DFT results

tetragonal Ho5In3 (I4/mcm) by linear response in r²SCAN -> electron-phonon coupling constant λ (r2SCAN) 0.47